According to rev-vdW-DF2, the reaction H2* → 2 H* on H-precovered (13.8 nm⁻²), Al/Rh-terminated RhAl(110) (1.01 nm² cell) (remark: this method missed its lab check on clean surfaces' barriers; getting through the layer probably has a higher barrier; it binds differently on the clean surface) has a change in transition-state energy from the clean surface, with both energies relative to the gas of 0.60 eV.
According to HSE06+D3(BJ)//r²SCAN+rVV10, an individual Hf atom on an uncovered GaN(10-10) substrate (remark: the same calculation in r2SCAN+rVV10 missed its lab check on metal adatoms; the adatom is metastable, as it's lower once it enters or rearranges the surface) has an adsorption energy referenced to the isolated gas-phase atom (negative if bound) of -5.565 eV.
At the PBEsol on rescaled r²SCAN geometries level, the Si-F pair (Si on Al's site and F off-centre on a vacant Al site) in Al (Fm-3m, no. 225) (108-site supercell, 4.48 Å apart, on lattice sites 4.88 Å apart, sharing 1 host neighbour, F beside 3 Al) (remark: the same calculation in r2SCAN missed its lab check on indium's pairs in Cu and Ag; may include binding to the vacancy beside F) shows a binding energy of the complex (positive if association is favoured) of 0.021 eV.
According to DFT-r2SCAN, Cl at a vacancy of Cu near Cu on Al's site in Cu2Al3 (P-3m1, no. 164) (replacing one 2d Al atom) has a relaxation volume V_rel calculated with a supercell of 180 lattice sites of 12.8 Å^3, a d_min(defect–Cu) of 2.16 Å and a Bader charge on the Cl point-defect atom of -1.02 e.
At the rev-vdW-DF2 level, NH3* + Br* -> NH2* + HBr* on Si/Ti-terminated C54 TiSi2 (131) (lattice parameters a < b < c) shows a nitrogen-hydrogen distance in the activated complex (bond being broken) of 1.98 Å, a forming H-Br bond distance at the TS of 1.49 Å, a transition-state imaginary-mode wavenumber with immobile slab atoms, sign dropped of 172 cm⁻¹, a Bader charge on the adsorbate in the transition state (net) of -0.74 e and a ZPE difference between transition state and initial state of -0.15 eV.
At the RPBE on r²SCAN geometries level, rhenium diffusing by the vacancy mechanism in RuSi (Pm-3m, no. 221) (on Ru's site, paired with a vacancy of Ru) (remark: the same calculation in r2SCAN missed its lab check) shows a Q at fixed vacancy concentration of 4.13 eV.
According to rev-vdW-DF2, the transfer of one chlorine atom from SiH2Cl2* to the surface, leaving SiH2Cl*, on NiSi(111) (Ni/Si-terminated, 8.6 preadsorbed CO/nm²) (1.16 nm² cell) (remark: this method missed its lab check on clean surfaces' barriers; the barrier may be too high, as the path starts above the reactants' lowest state; the layer rearranges into a higher form than its reference, and a lower one may exist) has a transition-state energy referenced to the vapour-phase reactant of 2.58 eV.
According to HSE06 band edges on the r²SCAN+rVV10 line-up, a polar Pca2_1 ZrO2(001) slab between the (110) faces of two molybdenum electrodes shorted together (8 cation planes thick, bcc Mo strained to fit the film, abrupt single-domain model, polarization counted from cubic fluorite, with 1/2 H added for each outermost cation at its top interface, polarized toward the top interface) (remark: this method missed its lab check) has an electron injection barrier at the electrode from which the polarization points away of 1.83 eV, an electron SBH at the interface on the head side of the polarization vector of 1.73 eV, a φ_Bp at the interface where P points from the electrode into the film of 3.73 eV and a Φ_p (P pointing toward the interface) of 3.83 eV.
According to harmonic transition-state theory on r²SCAN+rVV10//rev-vdW-DF2, the surface reaction HCl(ads) → Cl(ads) + H(ads) on tetragonal WSi2(112) (Si-terminated, N precoverage 7.2 nm⁻²) (1.24 nm² cell) (remark: the same calculation in rev-vdW-DF2 missed its lab check on clean surfaces' barriers; the saddle has no imaginary mode on a rigid slab; the surface itself rearranges; any barrier to entering the layer is left out) has a log10 of the reactive sticking coefficient at 300 °C, neglecting site blocking by the layer of -1.2.
At the r²SCAN+rVV10 level, an O atom (in C4H13N2O3Si; bonded to H and O; accepting an H bond from O, donating an H bond to O) of the adsorbed product of the step O-SiH(NMe2)2* + O3 → O-SiH(NMe2)(NMeCH2-OOOH)* (earlier: SiH(NMe2)3 binds at O-H and loses NMe2 as HNMe2) on α-cristobalite SiO2(101) with 4.9 single silanols per nm² (coverage 0.61 per nm²) (remark: the product may have lower forms) shows an O-H bond distance of 0.99 Å, a d_O-O of 1.43 Å, a d(H···A) of the H-bond accepted from O of 1.90 Å, a H···O hydrogen-bond length (as donor) of 1.78 Å and a vertical distance above the highest heavy atom of the adsorbate-free surface of 1.2 Å.
At the HSE06//r²SCAN+rVV10 level, an adsorbed Al monomer on ML 1T-PtS2 (remark: the same calculation in r2SCAN+rVV10 missed its lab check on barriers; the adatom is metastable, as it's lower once it enters or rearranges the surface; it may sink or react before it hops) shows a hopping barrier along the easiest diffusion direction of 0.634 eV.
At the harmonic transition-state theory on optB88-vdW//rev-vdW-DF2 level, the H-elimination step cyclo[CH2CH2CH2CHCH]* → cyclo[CH2CH2CHCHCH]* + H* on a HfN(100) slab with Hf/N termination (remark: the same calculation in rev-vdW-DF2 missed its lab check on barriers) shows a log10(k_f/s⁻¹) at 200 °C of 5.7, a log10(k_f/s⁻¹) at 300 °C of 7.0, a log10(k_f/s⁻¹) at 400 °C of 7.9, a log10(k_rev/s⁻¹) at 300 °C, per site at unit coverages of 3.6 and a log10 of the fraction of gas-phase collisions with the surface that lead to reaction at 300 °C of 0.0.